Simulation summary

ordered Ge<sub>0.5</sub>Si<sub>0.5</sub> (C2/m, No. 12)
functional: r2SCAN
Ge root mean square displacement (1D RMSD) at 298 K: 0.083 angstrom
Si root mean square displacement (1D RMSD) at 298 K: 0.083 angstrom

Ba<sub>2</sub>CaB<sub>6</sub>O<sub>12</sub> (R-3, No. 148)
functional: r2SCAN
Ba root mean square displacement (1D RMSD) at 298 K: 0.098 angstrom
Ca root mean square displacement (1D RMSD) at 298 K: 0.093 angstrom
B root mean square displacement (1D RMSD) at 298 K: 0.097 angstrom
O root mean square displacement (1D RMSD) at 298 K: 0.114 angstrom

MgCrF<sub>4</sub> (C2/c, No. 15)
functional: r2SCAN+U
Mg root mean square displacement (1D RMSD) at 298 K: 0.089 angstrom
Cr root mean square displacement (1D RMSD) at 298 K: 0.094 angstrom
F root mean square displacement (1D RMSD) at 298 K: 0.109 angstrom

Sr<sub>2</sub>Ga<sub>2</sub>O<sub>5</sub> (Pbca, No. 61)
functional: r2SCAN
Sr root mean square displacement (1D RMSD) at 298 K: 0.087 angstrom
Ga root mean square displacement (1D RMSD) at 298 K: 0.074 angstrom
O root mean square displacement (1D RMSD) at 298 K: 0.094 angstrom